First-principles data

With DFT-PBEsol, we obtain for the (111) face of gold (9.5 Å film) a density of states within about 0.2 eV of the Fermi energy of 0.306 states/eV per atom.
Calculations on the (0001) face of rhombohedral antimony [#166] (11.1 Å film) with DFT-PBEsol (remark: doubtful) yield a density of states within about 0.2 eV of the Fermi energy of 0.088 states/eV per atom.